Simulation summary

Within r²SCAN+rVV10, a Nb atom (bonded to 5 Cl, and to 3 O of the surface) of intact adsorbed NbCl5 on Al2O3(0001) (α phase, clean surface) (coverage 0.73 per nm²) (remark: at best metastable, as a reacted form is lower) is found to have a shortest bond length Nb-Cl of 2.37 Å, a longest bond length Nb-Cl of 2.62 Å, a shortest bond length Nb-O (to the surface) of 2.13 Å, a longest bond length Nb-O (to the surface) of 2.36 Å and a height above the adsorbate-free surface's top heavy atom of 1.7 Å.